First-principles data

formula & space group & system & functional & remark & result \\
\hline
amorphous HfO2 between Ru(0001) electrodes & - & mean line of the regular Hf atoms 3 to 5.5 Å from the metal in the amorphous HfO2 in a stack & LAK ΔSCF on r²SCAN geometries & one small model of the interface; the stack has a lower, rebuilt form; the oxide's binding energies are probably too high & difference of the Hf 4f binding energy from that of gaseous HfF4 (the solid's counted from the Fermi level, and the gas's from the vacuum level) -8.70 eV \\
quartz (SiO$_{2}$) & P3$_{2}$21 & P$_{\mathrm{Si}}$–B$_{\mathrm{Si}}$ center, charge +1, C1 symmetry, local vibrational mode: the 2nd highest of 2, in a phonon gap & HSE06 at r²SCAN's lattice & its lab check passed, but had no case like this & harmonic wavenumber 1020 cm-1 \\